Computed values

formula; case; theory; remark; ideal coercive field from the steepest point of the switching energy profile, forward [MV/cm]; homogeneous-switching coercive field from the path's steepest slope, backward [MV/cm]
wurtzite AlN alloyed with Mg and Ge at 12.5% and 12.5% of the cation sites, respectively; stress-free, one quasi-random Al36Mg6Ge6N48 cell, uniform polarization reversal through the layered hexagonal structure; r²SCAN; "the same calculation in r2SCAN+rVV10 missed its lab check; real films switch at far lower fields"; 32.8; 32.2
wurtzite Al0.75Sc0.25N with Mg on 8.33% of the cation sites and Ti on 8.33% of the cation sites; stress-free, one quasi-random Al28Sc12Ti4Mg4N48 cell, uniform polarization reversal through the layered hexagonal structure; GGA-PBEsol; "the same calculation in r2SCAN+rVV10 missed its lab check; real films switch at far lower fields"; 6.1; 5.1
beryllium-doped wurtzite ZnO (8.33% of cation sites); (0001) film at +1% biaxial strain, one quasi-random Zn44Be4O48 cell, uniform polarization reversal through the layered hexagonal structure; r²SCAN; "the same calculation in r2SCAN+rVV10 missed its lab check; real films switch at far lower fields"; 25.8; 25.6
cation-codoped polar orthorhombic Hf0.5Zr0.5O2 containing Ge (3.12% of cation sites) and Ti (3.12% of cation sites); stress-free, one quasi-random Hf15Zr15GeTiO64 cell, uniform polarization reversal with oxygen crossing the cation planes, through Pbcm; r2SCAN+rVV10; "this method missed its lab check; real films switch at far lower fields"; 16.0; 15.7
polar o-Hf0.5Zr0.5O2 co-doped with cation-site Al (6.25%) and anion-site F (3.12%); stress-free, one quasi-random Hf15Zr15Al2O62F2 cell, uniform polarization reversal through the tetragonal structure; LDA; "the same calculation in r2SCAN+rVV10 missed its lab check; the tetragonal structure is distorted; real films switch at far lower fields"; 11.7; 11.5
cation-codoped polar orthorhombic ZrO2 containing Sc (3.12% of cation sites) and V (3.12% of cation sites); stress-free, one quasi-random Zr30ScVO64 cell, uniform polarization reversal with oxygen crossing the cation planes, through Pbcm; r²SCAN; "the same calculation in r2SCAN+rVV10 missed its lab check; real films switch at far lower fields"; 12.8; 12.9
cation-codoped polar orthorhombic Hf0.5Zr0.5O2 containing Si (3.12% of cation sites) and Ce (3.12% of cation sites); stress-free, one quasi-random Hf15Zr15SiCeO64 cell, uniform polarization reversal through the tetragonal structure; GGA-PBEsol; "the same calculation in r2SCAN+rVV10 missed its lab check; the tetragonal structure is distorted; real films switch at far lower fields"; 11.4; 8.9
cation-codoped polar orthorhombic Hf0.5Zr0.5O2 containing Sr (6.25% of cation sites) and Nb (12.5% of cation sites); stress-free, one quasi-random Hf13Zr13Nb4Sr2O64 cell, uniform polarization reversal through the tetragonal structure; GGA-PBEsol; "the same calculation in r2SCAN+rVV10 missed its lab check; probably an upper bound; real films switch at far lower fields"; 8.2; 12.2